Calculated properties

Within HSE, KOsF6 (potassium osmium fluoride) [R-3m, no. 166] is found to have a photon energy at which the absorption coefficient reaches 10 μm⁻¹ of 5.930 eV, a power reflection coefficient at 589 nm of 5.284 %, an index of refraction n for 589 nm light of 1.597, an extinction coefficient κ (λ = 589 nm) of 0.000, an index of refraction n for 193 nm light of 2.403 and an extinction coefficient κ (λ = 193 nm) of 0.758.
Within r²SCAN, BaMgLaBiO5 [Imm2] (remark: doubtful: the cell and its end members may not have kept one structure) is found to have a formation energy referenced to the Immm phases of BaMgLa2O5 and BaMgBi2O5 of -8.498 meV/atom.
The point defect Sb_{Ag} in AgAlS2 (silver aluminum sulfide) [P3m1, no. 156] (1 in 9) was studied in LMBJ, where its net spin magnetization integrated over the cell equals 2 μ_B and its largest local magnetic moment (spin contribution) equals 0.498 μ_B.
Within mBEEF, Y substituting for La in LaIrAl6 [P4/mmm] (1 in 4) (remark: doubtful: it includes the strain energy of another functional's geometry) is found to have a substitution energy of 0.47 eV.
Within HSE06+D3, HSe2Ta [R3m, no. 160] is found to have a calculated energy band gap of 2.37 eV.
The (11-20) facet of Zr4GaSnC2 (zirconium gallium tin carbide) [P-6m2, no. 187] (8.3 Å film) was studied in r²SCAN, where its calculated energy band gap equals 0.00 eV.
The point defect Sc_{Zn} in ZnTe (zinc telluride) [P6422, no. 181] (1 in 12) was studied in r²SCAN, where its lattice parameter a equals 4.296 Å, its c-axis length equals 9.909 Å, its average bond length at the dopant site (4 nearest neighbors) equals 2.843 Å and its relative change in mean atomic volume equals 2.390 %.
a (110)-oriented intermetallic Fe8Zn surface [I4/mmm, no. 139] (11.9 Å film) was studied in r²SCAN, where its near-Fermi-level density of states (DOS, window half-width ≈ 0.2 eV) equals 0.713 states/eV per atom, its spin polarization near E_F equals -58.95 % and its largest local magnetic moment (spin contribution) equals 3.039 μ_B.
Within GGA-PBEsol, a (100)-oriented film of CaFeNiAs2 (calcium iron nickel arsenide) (about 8 Å thick) (remark: not the ground state) is found to have a net magnetic moment μ of 0.28 μ_B/atom.
The (0001) facet of Pd2Se3 (palladium selenide) [R-3c, no. 167] (8.2 Å film) was studied in HSE, where its near-Fermi-level density of states (DOS, window half-width ≈ 0.4 eV) equals 0.615 states/eV per atom.
Mg3Cd2ZnSe6 (magnesium cadmium zinc selenide) [P3m1, no. 156] was studied in DD-RSH-CAM, where its calculated widest gap in the density of states around E_F equals 2.792 eV and its calculated occupied-unoccupied gap equals 2.792 eV.
Within r²SCAN, intermetallic Pd3AuZn [C2/c, no. 15] is found to have an average volume per atom of 15.2 Å3/atom.